DFT results

[DFT (r2SCAN)] Ge3 La2 Pt1 Zn4 (P-4m2): electron occupation of the 3d subshell per zinc atom = 9.9, band center ε_3d − E_F of occupied Zn states = -7.76 eV, electron occupation of the 4s subshell per germanium atom = 1.5, band center ε_4s − E_F of occupied Ge states = -9.01 eV, electron occupation of the 4p subshell per germanium atom = 3.5, band center ε_4p − E_F of occupied Ge states = -3.15 eV
[DFT (r2SCAN)] Ga4 Mn1 Ti1 (P4/mmm): electron occupation of the 4p subshell per gallium atom = 2.1, band center ε_4p − E_F of occupied Ga states = -3.48 eV
[DFT (r2SCAN)] HfZrZn (I4mm): electron occupation of the 5d subshell per hafnium atom = 3.2, band center ε_5d − E_F of occupied Hf states = -1.75 eV, electron occupation of the 4d subshell per zirconium atom = 3.2, band center ε_4d − E_F of occupied Zr states = -1.63 eV, electron occupation of the 3d subshell per zinc atom = 9.9, band center ε_3d − E_F of occupied Zn states = -7.37 eV
[DFT (r2SCAN)] Pd1 Rh1 Sb1 Sn1 Sr1 (P4/nmm): electron occupation of the 5p subshell per tin atom = 2.9, band center ε_5p − E_F of occupied Sn states = -3.01 eV, electron occupation of the 5s subshell per antimony atom = 1.6, band center ε_5s − E_F of occupied Sb states = -10.26 eV, electron occupation of the 5p subshell per antimony atom = 3.6, band center ε_5p − E_F of occupied Sb states = -3.76 eV
[DFT (r2SCAN)] H3 K3 Pd1 (P42/mnm): electron occupation of the 3p subshell per potassium atom = 6.0, occupied K 3p band centre relative to the VBM = -13.88 eV, electron occupation of the 4d subshell per palladium atom = 9.6, occupied Pd 4d band centre relative to the VBM = -0.66 eV, electron occupation of the 1s subshell per hydrogen atom = 1.4, occupied H 1s band centre relative to the VBM = -2.07 eV
[DFT (r2SCAN)] Sb1 Sn3 V12 (Pmmm): electron occupation of the 3d subshell per vanadium atom = 4.0, band center ε_3d − E_F of occupied V states = -1.50 eV, electron occupation of the 5s subshell per tin atom = 1.3, band center ε_5s − E_F of occupied Sn states = -8.61 eV, electron occupation of the 5p subshell per tin atom = 3.3, band center ε_5p − E_F of occupied Sn states = -3.42 eV
[r2SCAN+rVV10] Cs2Bi2PaTe6 (C2/m): electron occupation of the 5f subshell per protactinium atom = 1.8, occupied Pa 5f band centre relative to the VBM = -0.67 eV, electron occupation of the 5s subshell per tellurium atom = 1.8, occupied Te 5s band centre relative to the VBM = -10.87 eV, electron occupation of the 5p subshell per tellurium atom = 4.6, occupied Te 5p band centre relative to the VBM = -2.36 eV
[DFT (r2SCAN)] Hf1 Zn2 (P63/mmc): electron occupation of the 5d subshell per hafnium atom = 3.7, band center ε_5d − E_F of occupied Hf states = -1.91 eV, electron occupation of the 3d subshell per zinc atom = 9.9, band center ε_3d − E_F of occupied Zn states = -7.27 eV
[DFT (r2SCAN)] Ga1 O6 Ti1 V1 (P42nm): electron occupation of the 4s subshell per gallium atom = 0.4, occupied Ga 4s band centre relative to the VBM = -6.48 eV, electron occupation of the 4p subshell per gallium atom = 0.7, occupied Ga 4p band centre relative to the VBM = -4.54 eV, electron occupation of the 3d subshell per titanium atom = 1.9, occupied Ti 3d band centre relative to the VBM = -3.68 eV
[DFT (r2SCAN)] Y2CP (P1): electron occupation of the 4d subshell per yttrium atom = 2.0, band center ε_4d − E_F of occupied Y states = -3.16 eV, electron occupation of the 2p subshell per carbon atom = 3.2, band center ε_2p − E_F of occupied C states = -4.19 eV, electron occupation of the 3p subshell per phosphorus atom = 3.9, band center ε_3p − E_F of occupied P states = -3.16 eV
[DFT (r2SCAN)] Ge4 Pt1 Rh1 (C2/c): electron occupation of the 4d subshell per rhodium atom = 8.4, band center ε_4d − E_F of occupied Rh states = -2.99 eV, electron occupation of the 5d subshell per platinum atom = 8.9, band center ε_5d − E_F of occupied Pt states = -4.03 eV, electron occupation of the 4s subshell per germanium atom = 1.5, band center ε_4s − E_F of occupied Ge states = -8.34 eV
[DFT (r2SCAN)] C3 Mo2 Si3 Ti4 (C2/c): electron occupation of the 2p subshell per carbon atom = 3.2, band center ε_2p − E_F of occupied C states = -4.40 eV
[r2SCAN+rVV10] Ti(SO4)2·2H2O (P21/c): electron occupation of the 3d subshell per titanium atom = 1.9, occupied Ti 3d band centre relative to the VBM = -4.07 eV, electron occupation of the 1s subshell per hydrogen atom = 0.4, occupied H 1s band centre relative to the VBM = -7.14 eV, electron occupation of the 3p subshell per sulfur atom = 1.2, occupied S 3p band centre relative to the VBM = -6.01 eV
[DFT (r2SCAN)] In1 O6 Rh1 Sr2 (P21/c): electron occupation of the 5s subshell per indium atom = 0.5, occupied In 5s band centre relative to the VBM = -6.21 eV, electron occupation of the 5p subshell per indium atom = 0.7, occupied In 5p band centre relative to the VBM = -4.12 eV, electron occupation of the 4d subshell per rhodium atom = 6.6, occupied Rh 4d band centre relative to the VBM = -4.28 eV
[DFT (r2SCAN)] bowieite (dirhodium trisulfide): electron occupation of the 4d subshell per rhodium atom = 7.8, occupied Rh 4d band centre relative to the VBM = -3.08 eV, electron occupation of the 3p subshell per sulfur atom = 4.4, occupied S 3p band centre relative to the VBM = -4.31 eV
[DFT (r2SCAN)] Zr3Pd4Cu2 (C2/m): electron occupation of the 4d subshell per zirconium atom = 3.0, band center ε_4d − E_F of occupied Zr states = -2.68 eV, electron occupation of the 4d subshell per palladium atom = 9.2, band center ε_4d − E_F of occupied Pd states = -3.65 eV, electron occupation of the 3d subshell per copper atom = 9.7, band center ε_3d − E_F of occupied Cu states = -3.16 eV
[r2SCAN+U+rVV10] Cl6 Ni1 Rb1 Tl1 (P312): electron occupation of the 4p subshell per rubidium atom = 6.0, occupied Rb 4p band centre relative to the VBM = -8.53 eV, electron occupation of the 6s subshell per thallium atom = 1.0, occupied Tl 6s band centre relative to the VBM = -5.81 eV, electron occupation of the 6p subshell per thallium atom = 1.3, electron occupation of the 3d subshell per nickel atom = 8.3
[DFT (r2SCAN)] C1 Fe1 Hf3 (Cmcm): electron occupation of the 5d subshell per hafnium atom = 3.0, band center ε_5d − E_F of occupied Hf states = -2.16 eV, electron occupation of the 3d subshell per iron atom = 6.7, band center ε_3d − E_F of occupied Fe states = -2.32 eV, electron occupation of the 2p subshell per carbon atom = 3.4, band center ε_2p − E_F of occupied C states = -3.22 eV
[r2SCAN+rVV10] Ag1 As1 Rb2 S4 (P-1): electron occupation of the 4p subshell per rubidium atom = 6.0, occupied Rb 4p band centre relative to the VBM = -10.32 eV, electron occupation of the 4d subshell per silver atom = 9.8, occupied Ag 4d band centre relative to the VBM = -2.83 eV, electron occupation of the 4s subshell per arsenic atom = 1.4, occupied As 4s band centre relative to the VBM = -12.88 eV
[DFT (r2SCAN)] Ca2 Co1 N1 Zn1 (P4/mmm): electron occupation of the 3d subshell per cobalt atom = 7.7, band center ε_3d − E_F of occupied Co states = -2.40 eV, electron occupation of the 3d subshell per zinc atom = 10, band center ε_3d − E_F of occupied Zn states = -7.49 eV, electron occupation of the 2p subshell per nitrogen atom = 4.5, band center ε_2p − E_F of occupied N states = -4.47 eV
[r2SCAN+U] Ba2 Cu1 O8 P2 (C2/m): electron occupation of the 2p subshell per oxygen atom = 5.1, occupied O 2p band centre relative to the VBM = -2.57 eV
[DFT (r2SCAN)] Pd9 Ti1 Zn2 (P4/mmm): electron occupation of the 3d subshell per titanium atom = 2.7, band center ε_3d − E_F of occupied Ti states = -2.49 eV, electron occupation of the 4d subshell per palladium atom = 9.4, band center ε_4d − E_F of occupied Pd states = -2.74 eV, electron occupation of the 3d subshell per zinc atom = 10, band center ε_3d − E_F of occupied Zn states = -6.88 eV
[r2SCAN+U] RbFeP2O7 (P21/c): electron occupation of the 2p subshell per oxygen atom = 5.1, occupied O 2p band centre relative to the VBM = -2.85 eV
[r2SCAN+rVV10] La4GaSe3 (Pm-3m): electron occupation of the 5d subshell per lanthanum atom = 2.1, band center ε_5d − E_F of occupied La states = -2.72 eV, electron occupation of the 4f subshell per lanthanum atom = 0.2, band center ε_4f − E_F of occupied La states = -2.32 eV, electron occupation of the 4s subshell per gallium atom = 1.2, band center ε_4s − E_F of occupied Ga states = -5.60 eV